r2SCAN+U predicts that CdVF4 (Cmmm) has a density of 4.77 g/cm³ and an energy above competing phases of 38 meV/atom.
r2SCAN+rVV10 predicts that NaSnC4 (P-3m1) has a density of 3.29 g/cm³, an energy above competing phases of 54 meV/atom, a cohesive energy of 5.94 eV/atom and a states at Fermi level of 0.20 per eV per atom.
r2SCAN predicts that WCoSi (Pnma) (no spin) has a density of 12.14 g/cm³, a cohesive energy of 6.09 eV/atom and a states at Fermi level of 0.51 per eV per atom.
r2SCAN+U predicts that K2Mn5F12 (R-3) has a density of 3.76 g/cm³ and an energy above competing phases of 44 meV/atom.
r2SCAN gives Mn5CoGa2 (P-4m2) a density of 7.20 g/cm³, a cohesive energy of 3.50 eV/atom and a states at Fermi level of 0.46 per eV per atom.
r2SCAN+rVV10 gives Rb4BaS3 (Imm2) a density of 2.89 g/cm³, an energy above competing phases of 101 meV/atom and a cohesive energy of 3.28 eV/atom.
r2SCAN+rVV10 gives CuGaP2S6 (P-31c) a density of 3.34 g/cm³ and a cohesive energy of 3.66 eV/atom.
r2SCAN predicts that LuPt2Ga (Cmcm) has a density of 15.12 g/cm³, an energy above competing phases of 9 meV/atom, a cohesive energy of 5.76 eV/atom and a states at Fermi level of 0.46 per eV per atom.
r2SCAN predicts that Pa2Mo2O11 (Cmm2) has a density of 3.95 g/cm³, an energy above competing phases of 49 meV/atom and a cohesive energy of 6.49 eV/atom.
r2SCAN+rVV10 gives SrEu(CO3)2 (Pm) a density of 4.62 g/cm³, an energy above competing phases of 21 meV/atom and a cohesive energy of 6.14 eV/atom.
PBE predicts that SrPdSb (Pnma) has a density of 6.91 g/cm³, an energy above competing phases of 12 meV/atom, a cohesive energy of 3.56 eV/atom and a states at Fermi level of 0.57 per eV per atom.
r2SCAN+rVV10 gives ZnBe3ReN5 (P2_1) a density of 6.09 g/cm³, an energy above competing phases of 72 meV/atom and a cohesive energy of 5.16 eV/atom.
r2SCAN+rVV10 predicts that Tl6SnI10 (P-31m) has a density of 6.84 g/cm³, an energy above competing phases of 4 meV/atom and a cohesive energy of 2.52 eV/atom.
r2SCAN+rVV10 predicts that CsNbMo2S3 (P21/m) has a density of 5.12 g/cm³, an energy above competing phases of 110 meV/atom, a cohesive energy of 5.09 eV/atom and a states at Fermi level of 0.49 per eV per atom.
r2SCAN gives Fe3Ir3Ga2 (I-42d) a density of 13.86 g/cm³, an energy above competing phases of -13 meV/atom, a cohesive energy of 5.47 eV/atom and a states at Fermi level of 0.32 per eV per atom.
r2SCAN predicts that Rb2C2O5 (P-1) has a density of 2.93 g/cm³ and a cohesive energy of 5.18 eV/atom.
r2SCAN+rVV10 predicts that Ag2IBr (Pna2_1) has a density of 5.48 g/cm³, an energy above competing phases of 48 meV/atom and a cohesive energy of 2.62 eV/atom.
r2SCAN predicts that W4Os3B3 (P6_3mc) (no spin) has a density of 18.15 g/cm³, a cohesive energy of 7.63 eV/atom and a states at Fermi level of 0.43 per eV per atom.
r2SCAN predicts that SrIr2P2 (P3221) has a density of 9.54 g/cm³, an energy above competing phases of -100 meV/atom and a cohesive energy of 5.60 eV/atom.
r2SCAN gives lead(II) metasilicate (P2_12_12_1) a density of 5.95 g/cm³, an energy above competing phases of 26 meV/atom and a cohesive energy of 5.55 eV/atom. Experimentally, PbSiO3 (phase not stated) has a density of 6.49 g/cm³ (given as specific gravity).
PBE predicts that Rb3ScBr6 (P2_1/c) has a density of 3.30 g/cm³, an energy above competing phases of -1 meV/atom and a cohesive energy of 3.26 eV/atom.
r2SCAN+D4 gives P4S3I2 (R3m) a density of 2.76 g/cm³.
r2SCAN+U predicts that FeReF7 (P1) has a density of 4.73 g/cm³.
r2SCAN predicts that Ba5Ni5Bi (P-6m2) has a density of 6.32 g/cm³, a cohesive energy of 3.40 eV/atom and a states at Fermi level of 0.43 per eV per atom.
r2SCAN+rVV10 predicts that Na2PdP2 (P2_1/c) has a density of 4.00 g/cm³, an energy above competing phases of 13 meV/atom and a cohesive energy of 3.33 eV/atom.
r2SCAN+rVV10 gives RbTaOF4 (C2/m) a density of 5.55 g/cm³, an energy above competing phases of 36 meV/atom and a cohesive energy of 5.65 eV/atom.
r2SCAN gives Zr5Sb3P (P6_3/mcm) a density of 7.49 g/cm³, an energy above competing phases of 19 meV/atom, a cohesive energy of 5.40 eV/atom and a states at Fermi level of 0.66 per eV per atom.
PBE predicts that CeB5 (P4/mmm) has a density of 4.85 g/cm³, an energy above competing phases of 225 meV/atom, a cohesive energy of 6.27 eV/atom and a states at Fermi level of 0.83 per eV per atom.
PBE gives PdRhO2 (R-3m) a density of 8.11 g/cm³, an energy above competing phases of 38 meV/atom, a cohesive energy of 4.48 eV/atom and a states at Fermi level of 0.18 per eV per atom.
PBE predicts that Li2ZrS3 (C2/m) has a density of 3.06 g/cm³, an energy above competing phases of 21 meV/atom and a cohesive energy of 4.60 eV/atom.
PBE predicts that bismuth orthoarsenate (I4_1/amd) has a density of 6.51 g/cm³, an energy above competing phases of 8 meV/atom and a cohesive energy of 4.28 eV/atom. Experiment gives BiAsO4 (monoclinic, P21/c) a density of 7.14 g/cm³ (298 K).
r2SCAN+U predicts that AgMoF8 (P4/n) has a density of 4.50 g/cm³ and an energy above competing phases of 113 meV/atom.